Calculated properties

Task: estimate the PBEsol result for the Co_Al defect in Al1 Cu3 Te4 [No. 215] (1 out of 4) (remark: doubtful).
Answer: substitution energy 0.97 eV

Task: estimate the HSE06 result for Cl substituting for Se in FrLiHgSe2 [I-4m2] (1 in 10) (remark: doubtful: it includes the strain energy of another functional's geometry).
Answer: substitution energy 0.15 eV

Task: estimate the r2SCAN result for Pb substituting for As in Ca2AlGeAs [P-1] (1 in 6).
Answer: substitution energy 2.53 eV

Q: What does rev-vdW-DF2 give for the Ba_Sr defect (8-fold site) in Hf1 O3 Sr1 [No. 63] (1 out of 8) (remark: doubtful: it includes the strain energy of another functional's geometry)?
A: The substitution energy is 0.18 eV.